First-principles data

r2SCAN+rVV10 gives R3̄m PtCoO₂ (011̄2) on a P1̄ Nb₂Se₉ (010) substrate a smallest cross-interface atomic separation of 2.31 Å and an interface dipole of -0.255 eV. r2SCAN+rVV10 with HSE06 band edges predicts that an I4̄ Cu₂ZnGeTe₄ (001)/Fm3̄m LiF (100) junction has a valence band offset of Cu₂ZnGeTe₄ with respect to LiF of 4.78 eV and a conduction band offset of Cu₂ZnGeTe₄ with respect to LiF of -6.68 eV.